DFT results

Q: What does PBEsol on HSE06 geometries give for Pt on Al's site in wurtzite AlN (space group P63mc) (charge +2, spin 1/2, about Cs symmetry, nucleus: Al with 4 N at 1.85 to 1.94 Å, 2.97 Å from the atom with the most spin, mean of 2 alike)?
A: The aluminum-27 nuclear quadrupole coupling eQV_zz/h is 7.84 MHz and the Voronoi spin population of the atom is 0.001 electrons.

Task: estimate the r²SCAN on HSE06 geometries result for C on Al's site next to Mg on Al's site in alpha-Al2O3 (space group R-3c) (charge +1, spin 1/2, about C1 symmetry, nucleus: Al with 6 O at 1.86 to 1.96 Å, 1.91 Å from the atom with the most spin).
Answer: aluminum-27 nuclear quadrupole coupling eQV_zz/h 1.85 MHz and Voronoi spin population of the atom -0.006 electrons